DFT results

When [Ce(C$_{4}$H$_{4}$O$_{4}$)(H$_{2}$O)$_{8}$]⁺(aq) (capped square antiprismatic, doublet, ligand bound by 1 carboxyl O; ligand, in any protonation state: succinate) is calculated with ωB97M-V/SMD//B3LYP-D4 with no outer waters, the Ce-O(carboxyl) bond order (Wiberg) is 0.44, the lowest Ce–H2O bond order (Wiberg) is 0.27 and the highest Wiberg bond index (WBI) between Ce and a coordinated water molecule is 0.30.